VLi2O3 (space group Cmcm, No. 63) by r²SCAN+U → energy of formation -2.5 eV per atom
MoCuCsSe4 (space group I-4, No. 82) by DD-r²SCANH with spin-orbit coupling → calculated band gap 1.9 eV
rhombohedral iron(III) fluoride (space group R-3c, No. 167) by r²SCAN+U → energy of formation -2.6 eV per atom [experiment: formation enthalpy -1042 kJ/mol (trigonal)]
MgPbGe2O6 (space group C2/c, No. 15) by DFT-r2SCAN → energy of formation -2.0 eV per atom